Computed values

Q: What does a dielectric-dependent hybrid+SOC give for the BaSnxTi1−xO3 (x = 0.25)/KxNa1−xTaO3 (x = 0.5) interface, pseudomorphic on BaSn0.25Ti0.75O3(001)?
A: The band offset VBM(BaSn0.25Ti0.75O3) − VBM(K0.5Na0.5TaO3) is 0.00787 eV, the calculated bandgap of BaSn0.25Ti0.75O3 is 3.47 eV and the calculated bandgap of K0.5Na0.5TaO3 is 3.78 eV.

Q: What does a dielectric-dependent hybrid+SOC give for the β-(InxGa1−x)2O3 (x = 0.125)/β-Al0.25In0.5Ga1.25O3 interface, pseudomorphic on β-In0.25Ga1.75O3(010) (remark: this method failed a lab check: barrier for holes)?
A: The band offset VBM(β-In0.25Ga1.75O3) − VBM(β-Al0.25In0.5Ga1.25O3) is -0.142 eV.

Task: estimate the HSE06+SOC result for the ZnO/MgxZn1−xO (x = 0.125) interface, pseudomorphic on Mg0.125Zn0.875O(0001) (remark: this method failed a lab check: barrier for holes).
Answer: band offset VBM(ZnO) − VBM(Mg0.125Zn0.875O) 0.103 eV

Q: What does a dielectric-dependent hybrid+SOC give for the β-Al1.25In0.25Ga0.5O3/β-Ga2O3 interface, pseudomorphic on β-AlGaO3(010) (remark: this method failed a lab check: barrier for holes)?
A: The band offset VBM(β-Al1.25In0.25Ga0.5O3) − VBM(β-Ga2O3) is -0.126 eV.

Q: What does a dielectric-dependent hybrid+SOC give for β-Al0.25Ga1.75O3/β-In0.25Ga1.75O3 on β-Ga2O3(010) (remark: this method failed a lab check: barrier for holes)?
A: The band offset VBM(β-Al0.25Ga1.75O3) − VBM(β-In0.25Ga1.75O3) is 0.0647 eV.

Task: estimate the HSE06+SOC result for the InxGa1−xSb (x = 0.3125)/InxGa1−xSb (x = 0.5) interface, pseudomorphic on In0.25Al0.75Sb(001).
Answer: band offset VBM(In0.3125Ga0.6875Sb) − VBM(In0.5Ga0.5Sb) -0.0265 eV, calculated bandgap of In0.3125Ga0.6875Sb 0.255 eV and calculated bandgap of In0.5Ga0.5Sb 0.271 eV

Q: What does a dielectric-dependent hybrid+SOC give for PbHfO3/SrZrO3 on PbHfO3(001)?
A: The band offset VBM(PbHfO3) − VBM(SrZrO3) is 1.22 eV, the calculated bandgap of PbHfO3 is 3.48 eV and the calculated bandgap of SrZrO3 is 5.93 eV.

Q: What does a dielectric-dependent hybrid+SOC give for the KNbO3/LaScO3 interface, pseudomorphic on PbTiO3(001)?
A: The band offset VBM(KNbO3) − VBM(LaScO3) is -0.0772 eV, the calculated bandgap of KNbO3 is 2.96 eV and the calculated bandgap of LaScO3 is 6.21 eV.

Q: What does HSE06+SOC give for the GaN/In0.1875Al0.3125Ga0.5N interface, pseudomorphic on GaN(0001) (remark: this method failed a lab check: barrier for holes)?
A: The band offset VBM(GaN) − VBM(In0.1875Al0.3125Ga0.5N) is -0.0147 eV.

Q: What does a dielectric-dependent hybrid+SOC give for β-AlGaO3/β-Al0.5Ga1.5O3 on β-AlGaO3(001) (remark: this method failed a lab check: barrier for holes)?
A: The band offset VBM(β-AlGaO3) − VBM(β-Al0.5Ga1.5O3) is -0.157 eV.

Q: What does HSE06+SOC give for Ge/GaAs0.625P0.375 on Ge(110)?
A: The band offset VBM(Ge) − VBM(GaAs0.625P0.375) is 0.702 eV, the calculated bandgap of Ge is 0.716 eV and the calculated bandgap of GaAs0.625P0.375 is 1.55 eV.

Q: What does a dielectric-dependent hybrid+SOC give for the β-(AlxGa1−x)2O3 (x = 0.375)/β-(AlxIn1−x)2O3 (x = 0.75) interface, pseudomorphic on β-Ga2O3(−201) (remark: this method failed a lab check: barrier for holes)?
A: The band offset VBM(β-Al0.75Ga1.25O3) − VBM(β-Al1.5In0.5O3) is -0.0410 eV.